DFT results

At the r2SCAN+rVV10 level, Hf4NbS8Te2 (P3m1) shows an atomic volume of 23 A^3/atom.
According to TM, CaZnOS (P63mc) has an atomic volume of 17 A^3/atom.